Simulation summary

When the point defect Bi_Sn in ordered Sn0.25Ge0.25Si0.5O2 [Pm, no. 6] (1-in-4 replacement) is calculated with LDA (remark: doubtful: the moment doesn't fit the electron count, so bands are partly filled on this k-mesh), the net spin moment of the cell is 0.889 μB and the largest spin moment on one atom is 0.180 μB.
We ran MACE-MPA-0 (machine-learned potential) on the neutral point defect Ge_Sn in ordered Sn0.5Si0.25Ge0.25O2 [Immm, no. 71] (24-atom cell, chemical potentials of the pure elements) and found that its formation energy is 0.2 eV.